neptunium(III) bromide (0001) surface (P63/m, no. 176), 8.7 Å thick layer by r2SCAN -> highest spin magnetic moment among all atomic sites 3.949 μB
ThCuPO (P4/nmm) by MACE-MPA-0 (machine-learned potential) -> volume 15.8 Å³/atom
Cs3RbBr4 (I4/mmm) by r2SCAN -> a-axis length 7.235 Å, unit cell dimension c 14.45 Å
CoCeSi2 (Cmcm, no. 63), Si-site Ge (GeSi) (3-fold site), on 1 of 16 sublattice sites by PBEsol (remark: doubtful: two programs disagree under PBEsol) -> density of states within about 0.4 eV of the Fermi energy 1.403 states/eV per atom
AlWTiC (P-6m2, no. 187) by PBEsol -> density of states within about 0.4 eV of the Fermi energy 0.481 states/eV per atom
B2PAs (110) surface (I-42d, no. 122), 8.2 Å thick layer by PBEsol+D3(BJ) -> electron affinity χ 4.80 eV
potassium hexachloroniobate(IV) (P4/mnc, no. 128), neutral Nb vacancy (VNb), pure-element reservoirs, 36-atom supercell by r2SCAN -> formation energy 5.68 eV
SnAg (100) surface (I4/m, no. 87), 5.3 Å thick layer by PBEsol (remark: doubtful) -> density of states within about 0.2 eV of the Fermi energy 0.540 states/eV per atom
Sn2PtCo3U4 (Amm2, no. 38) by PBEsol -> average distance from Pt to its 9 nearest neighbors 2.869 Å
La2AgP2O (C2/m) by r2SCAN -> a-axis length 15.31 Å, b lattice parameter 4.341 Å, unit cell dimension c 10.15 Å
SnZr4Se5Te5 (P3m1, no. 156), neutral Se vacancy (VSe) (site 2 of 5), 45-atom simulation cell by HSE06+D3(BJ) -> density of states within about 0.4 eV of the Fermi energy 0.244 states/eV per atom
Al4CoRh2Ru (C2/m, no. 12) by PBEsol -> volume 12.7 Å³/atom